{"compound": "monoclinic Au₆Cu₂Ga", "space_group": "C2/m", "system": "neutral vacant Cu site (VCu), 36-atom cell, from the pure elements", "method": "r²SCAN", "formation energy [eV]": 0.21}
{"compound": "monoclinic CsCu₂Sc₃Te₆", "space_group": "C2/m", "system": "neutral Cu-on-Sc antisite defect (CuSc) (6-fold site), 36-atom cell, from the pure elements", "method": "r2SCAN+D3(BJ)-ATM", "formation energy [eV]": 4.59}
{"compound": "monoclinic ordered Mg₀.₄Cd₀.₆S₀.₂Se₀.₈", "space_group": "Cm", "system": "neutral S self-interstitial (Sᵢ), 30-atom cell, from the pure elements", "method": "HSE", "remark": "doubtful: it includes the strain energy of another functional's geometry", "formation energy [eV]": 1.13}
{"compound": "hexagonal Ag₂Au₃In", "space_group": "P6̄m2", "system": "neutral In-on-Ag antisite defect (InAg), 24-atom cell, from the pure elements", "method": "PBEsol+D3(BJ)", "remark": "doubtful: it includes the strain energy of another functional's geometry", "formation energy [eV]": -0.51}
{"compound": "hexagonal ordered LaNiGe₀.₅Si₀.₅", "space_group": "P6̄m2", "system": "neutral vacant Si site (VSi), 24-atom cell, from the pure elements", "method": "r2SCAN+rVV10", "remark": "doubtful: it includes the strain energy of another functional's geometry", "formation energy [eV]": 2.75}
{"compound": "tetragonal In₂Pd₅Sc", "space_group": "I4/mmm", "system": "neutral Sc-on-In antisite defect (ScIn), 32-atom cell, from the pure elements", "method": "r²SCAN", "formation energy [eV]": -1.13}
{"compound": "Zr2V3Ir", "space_group": "P63/mmc", "system": "neutral Zr vacancy, 36-atom cell, from the pure elements", "method": "r2SCAN+D3(BJ)", "formation energy [eV]": 5.30}
{"compound": "Cd2Zn4SeTe5", "space_group": "P3m1", "system": "neutral Cd interstitial, 36-atom cell, from the pure elements", "method": "r²SCAN", "remark": "doubtful: it includes the strain energy of another functional's geometry", "formation energy [eV]": 2.50}
{"compound": "Hf3Zr2CN4", "space_group": "R3m", "system": "neutral Zr vacancy (site 1 of 2), 30-atom cell, from the pure elements", "method": "MACE-MPA-0 (machine-learned potential)", "formation energy [eV]": 2.53}
{"compound": "rhombohedral HfO₃Sr", "space_group": "R3̄", "system": "neutral vacant O site (VO), 30-atom cell, from the pure elements", "method": "GGA-PBEsol", "formation energy [eV]": 6.62}
{"compound": "rhombohedral S₄TaW", "space_group": "R3m", "system": "neutral vacant Ta site (VTa), 24-atom cell, from the pure elements", "method": "GAM", "remark": "doubtful: it includes the strain energy of another functional's geometry", "formation energy [eV]": 4.50}
{"compound": "hexagonal close-packed Ba", "system": "neutral interstitial He atom (Heᵢ), 36-atom cell, from the pure elements", "method": "PET-OMAD-S (machine-learned potential)", "formation energy [eV]": 0.82}